{"compound": "silicon at the [1-10] tilt Σ3 (112) symmetric coincidence-site-lattice grain boundary in BCC Mo", "system": "solute coverage of one atom per 0.73 nm²", "method": "PBEsol", "remark": "only its sign in r2SCAN was checked against measurements", "ΔW_sep per solute atom (Rice-Wang), as-cleaved solute site, negative for embrittlement [eV]": -1.13}
{"compound": "HfO2(-111) (monoclinic, fluorinated surface, 18.3 F/nm²)", "system": "reaction Hf* + F* + HBr(g) → HfBr* + HF(g) at a top Hf atom (originally bonded to already come out onto the surface, 6.3 Å from its site, and has 6 F), rebuilt surface geometry, in-plane cell area 1.31 nm²", "method": "rev-vdW-DF2//r²SCAN+rVV10", "remark": "not checked against measurements; the surface has many rebuilt forms, and lower ones may exist; the surface is metastable, as it has a lower form", "reaction energy of the ligand's uptake [eV]": 0.00}
{"compound": "amorphous InGaZnO4 of low density (4.75 g/cm³)", "system": "O atom (bonded to 1 In, 1 Ga and 2 Zn at 1.86 to 2.31 Å), defect-free, quenched sample 5", "method": "HSE06 on r²SCAN geometries", "remark": "such values missed their lab check; a learned potential made the glass", "electric quadrupole coupling constant C_Q of the O-17 nucleus [MHz]": 3.58}
{"compound": "wurtzite AlN with Mg on 16.7% of the cation sites and Zr on 16.7% of the cation sites", "system": "(0001) film at -2% biaxial strain, one quasi-random Al32Mg8Zr8N48 cell", "method": "PBEsol", "remark": "not checked against measurements", "longitudinal wave velocity along the c axis at constant electric displacement [km/s]": 8.79}
{"compound": "atomic O adsorbed on bare GaP(110)", "system": "coverage 0.80 per nm²", "method": "RPBE-D3//r²SCAN+rVV10", "remark": "the same calculation in r2SCAN+rVV10 missed its lab check; a bond of the surface opens", "ΔE_ads (negative means binding) [eV]": -4.48, "E_ads (vs. ½ O2) [eV]": -1.58}
{"compound": "gas-phase dissociative ionization e⁻ + SiH2(SiMe3) → SiH2 + SiMe3⁺ + 2 e⁻", "method": "ωB97M-V//ωB97X-D3(BJ)", "remark": "not checked against measurements", "thermodynamic energy threshold E_thr at 0 K [eV]": 8.50}
{"compound": "In-Ga-Zn oxide (amorphous, 1:2:1 metal atomic ratio)", "system": "O atom (bonded to 2 In and 1 Ga; 3.68 Å from the defect) at an O vacancy holding two H (charge +2; as one H on metal and a hydroxyl; the missing O was bonded to 1 Ga and 3 Zn; nearest metals Zn at 1.8 Å, Zn at 1.9 Å, Zn at 2.1 Å, Ga at 2.4 Å and In at 3.4 Å)", "method": "HSE06 on r²SCAN geometries", "remark": "such values missed their lab check; a learned potential made the glass", "electric quadrupole coupling constant C_Q of the O-17 nucleus [MHz]": 6.16}
{"compound": "Si(100)-(2×1), with one OH and one H on each dimer, and every OH on the same side of the row", "system": "etch step (*Si)2(*SiH)Si(OH) + HF(g) + HF(g) → (*Si)2(*SiH)SiF + HF(g) + H2O(g) (HF replacing OH, with a second HF as the proton's relay), 1.18 nm² cell", "method": "rev-vdW-DF2//r²SCAN+rVV10", "remark": "r2SCAN+rVV10 missed its lab check on barriers; a barrierless path may exist; a higher saddle may lie on the way; the saddle covers only a later part of the step", "activation barrier relative to the adsorbed state [eV]": 0.52, "E_TS relative to the separated reactants [eV]": -0.63, "highest overall barrier between any state and a later state, with the desorption step counted [eV]": 0.82}